DFT results

We ran DFT-PBEsol on Pt2Ni2GeSi3 (space group Pm) and found that its formation energy is -0.60 eV/atom.